First-principles data

| Compound | System | Method | Remark | Result |
|---|---|---|---|---|
| O in the asymmetric 52.2° Σ75 (3 -4 0)/(2 -11 10) boundary of a bcc Mo bicrystal | energetically lowest configuration sampled, 2.69 solute atoms per square nanometre | r2SCAN + Landauer transport | this method missed its lab check on pure metals' clean boundaries; the solute changed the boundary's structure | ΔRA relative to the clean boundary 0.106 fΩ m²; resistance–area product (RA) 1.05 fΩ m²; mean electron reflectance with the (3 -4 0) grain as the incident side 55.7 %; mean electron reflectance with the (2 -11 10) grain as the incident side 55.0 %; area-normalized Landauer conductance 0.5263 ×10¹⁵ S/m² |
| Ti impurity in a Σ7 [-111](321) symmetric tilt boundary of FCC Cu | on Cu sites, solute coverage 1.05 atoms/nm² | PBEsol + Landauer transport | the same calculation in r2SCAN missed its lab check on pure metals' clean boundaries; may not be converged | ΔRA relative to the clean boundary 0.13 fΩ m²; resistance–area product (RA) 0.286 fΩ m²; mean electron reflectance 24.7 %; area-normalized Landauer conductance 0.8633 ×10¹⁵ S/m² |
| Ta at the (11-21)[1-100] symmetric tilt grain boundary in hcp Ru | substituting for Ru, 2.39 solute atoms per nm² | PBEsol + Landauer transport | the same calculation in r2SCAN missed its lab check on pure metals' clean boundaries; may not be converged | ΔRA relative to the clean boundary 0.097 fΩ m²; resistance–area product (RA) 0.495 fΩ m²; mean electron reflectance 43.6 %; area-normalized Landauer conductance 0.8802 ×10¹⁵ S/m² |
| O at the asymmetric 52.2° grain boundary (3 -4 0)/(2 -11 10) (Σ75) in fcc Rh | energetically lowest configuration sampled, 1.85 solute atoms per square nanometre | LAK + Landauer transport | the same calculation in r2SCAN missed its lab check on pure metals' clean boundaries; the solute changed the boundary's structure | ΔRA relative to the clean boundary 0.059 fΩ m²; resistance–area product (RA) 0.462 fΩ m²; mean electron reflectance with the (3 -4 0) grain as the incident side 52.2 %; mean electron reflectance with the (2 -11 10) grain as the incident side 51.8 %; area-normalized Landauer conductance 1.125 ×10¹⁵ S/m² |